Simulation summary

| Formula | System | Functional | Remark | Result |
|---|---|---|---|---|
| InGaZnO₄ (amorphous, low density, 5.53 g/cm³) | Ga atom (bonded to 4 O; to 5 O without the defect; 3.11 Å from the defect) at interstitial H (charge -1; as a hydroxyl; nearest metals Ga at 2.4 Å, Zn at 2.5 Å, Zn at 2.5 Å, Zn at 2.9 Å and Ga at 3.1 Å) | LAK on r2SCAN geometries | such values missed their lab check; a learned potential made the glass; it may ionize in a larger cell; metals trap two of the electrons, and in HSE06 such forms are almost never as stable as charge +1; includes a lasting rearrangement of the glass | ⁷¹Ga QCC (C_Q) 13.0 MHz |
| a-InGaZnO (In:Ga:Zn = 1:1:4) | Ga atom (bonded to 4 O; 3.86 Å from the defect) at an O vacancy (charge +2; the missing O was bonded to 1 In and 3 Zn; nearest metals Zn at 1.9 Å, Zn at 2.1 Å, In at 2.2 Å, Zn at 2.5 Å and Zn at 3.6 Å) | HSE06 on r2SCAN geometries | such values missed their lab check; a learned potential made the glass | ⁷¹Ga QCC (C_Q) -19.6 MHz |
| a-InGaZnO (In:Ga:Zn = 1:3:6) | Ga atom (bonded to 4 O; 2.26 Å from the defect) at an O vacancy (charge +2; the missing O was bonded to 1 In, 1 Ga and 1 Zn; nearest metals Ga at 2.3 Å, Zn at 2.4 Å, In at 2.5 Å, Ga at 2.7 Å and Zn at 3.2 Å) | LAK on r2SCAN geometries | such values missed their lab check; a learned potential made the glass | ⁷¹Ga QCC (C_Q) 14.6 MHz |
| am-Ga₂O₃ | Ga atom (bonded to 4 O; 2.75 Å from the defect) at an O vacancy holding two H (charge +2; as one H on metal and a hydroxyl; the missing O was bonded to 3 Ga; nearest metals Ga at 1.8 Å, Ga at 1.8 Å, Ga at 2.6 Å, Ga at 3.1 Å and Ga at 3.5 Å) | LAK on r2SCAN geometries | such values missed their lab check; a learned potential made the glass | ⁷¹Ga QCC (C_Q) -32.4 MHz |
| a-InGaZnO (In:Ga:Zn = 1:3:2) | Ga atom (bonded to 4 O; 2.80 Å from the defect) at an O vacancy holding one H (charge -1; as H on metal; the missing O was bonded to 1 In and 2 Ga; nearest metals Ga at 1.8 Å, Ga at 2.0 Å, Ga at 2.8 Å, In at 3.0 Å and Zn at 3.3 Å) | r2SCAN | such values missed their lab check; a learned potential made the glass; metals trap two of the electrons, and in HSE06 such forms are almost never as stable as charge +1; includes a lasting rearrangement of the glass | ⁷¹Ga QCC (C_Q) -15.6 MHz; electric-field-gradient (EFG) asymmetry η 0.52 |
| amorphous indium gallium oxide with an atomic In:Ga ratio of 1:1 | Ga atom (bonded to 4 O; to 5 O without the defect; 2.57 Å from the defect) at an O vacancy holding two H (charge +2; as one H on metal and a hydroxyl; the missing O was bonded to 1 In and 2 Ga; nearest metals In at 2.0 Å, Ga at 2.2 Å, Ga at 2.2 Å, Ga at 3.2 Å and In at 3.3 Å) | LAK on r2SCAN geometries | such values missed their lab check; a learned potential made the glass; the structure isn't a minimum in HSE06 | ⁷¹Ga QCC (C_Q) 27.7 MHz |
| amorphous In-Ga-Zn oxide (In:Ga:Zn = 2:1:1) | Ga atom (bonded to 4 O; 3.94 Å from the defect) at an O vacancy holding one H (charge +1; as H on metal; the missing O was bonded to 3 In and 1 Ga; nearest metals In at 2.0 Å, Ga at 2.0 Å, In at 2.7 Å, In at 3.3 Å and Ga at 3.6 Å) | HSE06 on r2SCAN geometries | such values missed their lab check; a learned potential made the glass | ⁷¹Ga QCC (C_Q) 13.2 MHz |
| amorphous gallium zinc oxide with an atomic Ga:Zn ratio of 2:1 | Ga atom (bonded to 4 O; 2.98 Å from the defect) at interstitial H (charge +1; as a hydroxyl; nearest metals Ga at 2.4 Å, Zn at 2.5 Å, Ga at 2.7 Å, Ga at 2.8 Å and Zn at 2.8 Å) | r2SCAN | such values missed their lab check; a learned potential made the glass | ⁷¹Ga QCC (C_Q) 13.0 MHz; electric-field-gradient (EFG) asymmetry η 0.18 |